Computed values

## monoclinic In3Ga2P3As2 (Cm), Sn substitutional on In (site 2 of 3), 1/9 substitution
MS2 results
theoretical largest energy gap near the Fermi level: 0.407 eV
theoretical electronic gap between occupied and empty levels: 0.000 eV

## tetragonal InGa2AsSb2 (I-4m2), Hf substitutional on In, 1/5 substitution
GGA-PBEsol results
remark: doubtful
substitutional energy: 0.98 eV

## monoclinic WMo3S8 (Cm), free-standing 2D crystal, 2-layer stack
GGA-PBE results
theoretical E_g (direct): 1.684 eV

## Co2AlSi2 (P-3m1), (11-20) surface, 7.8 Å film
revPBE results
remark: doubtful: it includes the strain energy of another functional's geometry
γ_surf: 1.46 J m⁻²

## NbWTe4 (P-6m2), neutral W vacancy, 24-atom cell
LDA results
electronic density of states near the Fermi level (within about 0.4 eV): 0.720 states/eV per atom

## trigonal HfSnS2Se2 (P3m1), neutral Sn vacancy, 24-site supercell, all Δμ = 0 relative to the elemental phases
GGA-PBE results
remark: doubtful: it includes the strain energy of another functional's geometry
formation energy: 2.50 eV

## orthorhombic TiTaAl4 (Amm2)
SCAN results
electronic density of states near the Fermi level (within about 0.4 eV): 0.406 states/eV per atom

## Ge2SnN4 (Cc)
GLLB-SC results
remark: doubtful
hole effective mass (harmonic mean over directions): 1.649 m_e

## monoclinic zirconium ditelluride (C2/m)
r2SCAN+rVV10 results
electronic density of states near the Fermi level (within about 0.4 eV): 0.282 states/eV per atom

## monoclinic selenium (C2)
PBE+D3(BJ) results
unit-cell parameter a: 7.029 Å
b-axis length: 4.064 Å
cell length c: 5.133 Å
ρ: 5.365 g/cm³
average distance from each atom to its closest neighbor: 2.444 Å
average nearest-neighbor distance around Se (CN = 2): 2.444 Å
experiment: Se (gray, P3121): density 4.809 g/cm³ (298 K)

## trigonal TiSn2S3Se3 (P3m1), Bi substitutional on Sn (next to 3 S and 3 Se), 12.5% Bi doping
LDA results
electronic density of states near the Fermi level (within about 0.4 eV): 0.226 states/eV per atom

## tetragonal Zn4GeSiO8 (I-4), neutral native O interstitial, calculated in a cell of 42 atoms
HSE06@PBE results
theoretical largest energy gap near the Fermi level: 3.642 eV
theoretical electronic gap between occupied and empty levels: 3.642 eV

## Ni3Sn-type Ti3In
PET-OMAD-S (machine-learned potential) results
volume per atom: 17.5 A^3/atom

## monoclinic GeSnSi4N8 (Pm)
PET-OMAD-S (machine-learned potential) results
volume per atom: 11.7 A^3/atom

## cubic SrTiO3 (Pm-3m), neutral H interstitial, 40-atom cell
SCAN results
M_tot per cell: 1 μB
max. atomic spin moment m_s: 0.349 μB

## tetragonal LiSbO2 (P4mm), free-standing 2D crystal, 1 layer thick
HSE06@PBE results
remark: doubtful
electron affinity: 2.54 eV